Computed values

formula & symmetry & method & result \\
\hline
Ba3ZnNb2O9 & P-3m1 & r²SCAN & electrons per atom (filled shells, Ba 5p) 5.9; band centre from the valence band top (filled shells, Ba 5p) -10.31 eV; electrons per atom (filled shells, Zn 3d) 10; band centre from the valence band top (filled shells, Zn 3d) -4.11 eV; electrons per atom (filled shells, Nb 4d) 2.6; band centre from the valence band top (filled shells, Nb 4d) -3.26 eV \\
Ca10V3O12(PO4)3F2 & P-6 & r²SCAN & electrons per atom (filled shells, V 3d) 3.0; band centre from the valence band top (filled shells, V 3d) -2.99 eV; electrons per atom (filled shells, P 3p) 1.0; band centre from the valence band top (filled shells, P 3p) -4.53 eV; electrons per atom (filled shells, O 2p) 5.1; band centre from the valence band top (filled shells, O 2p) -1.99 eV \\
monoclinic FeNiLaCaO$_{6}$ & Pc & r²SCAN+U & electrons per atom (filled shells, Fe 3d) 5.6; band centre from the Fermi level (filled shells, Fe 3d) -6.18 eV; electrons per atom (filled shells, O 2p) 5.0; band centre from the Fermi level (filled shells, O 2p) -2.84 eV \\
rhombohedral Al$_{8}$MgLa$_{3}$ & R3m & r²SCAN & electrons per atom (filled shells, La 5d) 2.5; band centre from the Fermi level (filled shells, La 5d) -2.11 eV; electrons per atom (filled shells, La 4f) 0.2; band centre from the Fermi level (filled shells, La 4f) -1.35 eV; electrons per atom (filled shells, Al 3p) 2.2; band centre from the Fermi level (filled shells, Al 3p) -3.02 eV \\